{"compound": "K2PdS2 (potassium palladium sulfide)", "space_group": "Immm", "system": "conduction-band electrons", "method": "HSE06 + spin-orbit coupling", "(S²σ/τ)_max at T = 300 K [×10¹⁰ W/(m K² s)]": 25, "(S²σ/τ)_max at T = 600 K [×10¹⁰ W/(m K² s)]": 49, "(S²σ/τ)_max at T = 900 K [×10¹⁰ W/(m K² s)]": 71}